Calculations on Pd3SbTe (space group Pmc21, #26) with r2SCAN yield a real part of the relative permittivity at 633 nm of -4.4 and an imaginary dielectric function ε2(633 nm) of 20. With r2SCAN, we obtain for Au5Cu5In2 (space group C2/m, #12) a real part of the relative permittivity at 633 nm of -11 and an imaginary dielectric function ε2(633 nm) of 8.0.